{"formula": "ordered InAs0.2Sb0.8", "sg": "Cm", "case": "V_Sb (q = 0) center (site 2 of 2), vs. pure elements, 30 atoms/cell", "xc": "DFT-r2SCAN", "E_form [eV]": 2.7}
{"formula": "Ca2TiIr3", "sg": "P6_3/mmc", "case": "Ca_Ir (q = 0) center, vs. pure elements, 36 atoms/cell", "xc": "mBEEF", "remark": "doubtful: it includes the strain energy of another functional's geometry", "E_form [eV]": 2.8}
{"formula": "ZrRuPdGa", "sg": "I-4m2", "case": "V_Ru (q = 0) center, vs. pure elements, 32 atoms/cell", "xc": "r2SCAN-L", "remark": "doubtful: it includes the strain energy of another functional's geometry", "E_form [eV]": 1.1}
{"formula": "MgBi2Te4", "sg": "R-3m", "case": "neutral Te-on-Bi antisite, 28-atom cell, from the pure elements", "xc": "HSE06+D3(BJ)", "remark": "doubtful: it includes the strain energy of another functional's geometry", "E_form [eV]": 1.7}